ZrPS in P4/nmm was studied in r²SCAN, where its magnetic moment equals 0.00 μB/atom. NbZn2Ga in P42/mmc was studied in r²SCAN, where its magnetic moment equals 0.00 μB/atom. Within r²SCAN, RbAg3S2 in P-3m1 is found to have a magnetic moment of 0.00 μB/atom. Within r2SCAN+rVV10, orthorhombic La(CO3)(OH) in P212121 is found to have a magnetic moment of 0.00 μB/atom. MgCu2Al in Fm-3m was studied in GGA-PBEsol, where its magnetic moment equals 0.00 μB/atom. Within r²SCAN, Sr2Ge in Fm-3m is found to have a magnetic moment of 0.00 μB/atom. covellite CuS in P63/mmc was studied in r2SCAN+rVV10, where its magnetic moment equals 0.00 μB/atom. Na2Pd(CN)4 in P-1 was studied in r²SCAN, where its magnetic moment equals 0.00 μB/atom. Li3Ti2GeB3O12 in I-4 was studied in r²SCAN, where its magnetic moment equals 0.00 μB/atom. Within r²SCAN, Cs2BiH in Cmcm is found to have a magnetic moment of 0.00 μB/atom. Within GGA-PBEsol, TaIrZn in Cmcm is found to have a magnetic moment of 0.00 μB/atom. Lu2Se2ClF in Cmcm was studied in r2SCAN+D4, where its magnetic moment equals 0.00 μB/atom. Tl3PbBi in I4mm was studied in r2SCAN+rVV10, where its magnetic moment equals 0.00 μB/atom. Y2Ag2Au in I4/mmm was studied in r²SCAN, where its magnetic moment equals 0.00 μB/atom. Na2PtH2 in I4/mmm was studied in GGA-PBEsol, where its magnetic moment equals 0.00 μB/atom. Within r2SCAN+rVV10, Be5Sb2Br4 in P31m is found to have a magnetic moment of 0.00 μB/atom.